| Compound | Space group | Method | Volume per atom [Å3/atom] |
|---|---|---|---|
| Hg2Mg4SeTe5 | P3m1 | WC | 32.5 |
| TaTi₃Si₄C₈ | R3m | hybrid DFT (HSE06) | 11.8 |
| PtSeO₄ | Cmcm | DFT (r2SCAN) | 12.0 |
| ZnSnO₂ | Imma | optB88-vdW | 17.7 |